{"compound": "CoCuAl", "space_group": "F-43m, no. 216", "system": "indium substituting for aluminum, 1 in 8", "method": "DFT (r2SCAN)", "remark": "doubtful: the cells may be in different spin or electronic states, so their differences needn't come from the stated change", "D(E) averaged from about 0.4 eV below to about 0.4 eV above E_F [states/eV per atom]": 0.542, "spin polarisation of the electronic states near the Fermi level [%]": -27.70, "total magnetization of the cell [Bohr magnetons]": 13.71, "largest atomic spin magnetic moment [Bohr magnetons]": 1.826}
{"compound": "Ga4Al2P3Sb2As", "space_group": "Cm, no. 8", "method": "SCAN", "calculated energy band gap [eV]": 0.62}
{"compound": "SnSi4C5", "space_group": "R3m", "system": "neutral Si vacancy (site 2 of 4), 40-atom cell", "method": "DFT-PBE", "total magnetization of the cell [Bohr magnetons]": 0.001, "largest atomic spin magnetic moment [Bohr magnetons]": 0.001}
{"compound": "B2 ruthenium monosilicide", "system": "neutral antisite silicon on the ruthenium sublattice, 32-atom cell, Si-rich", "method": "DFT-PBE", "energy of formation [eV]": 2.89}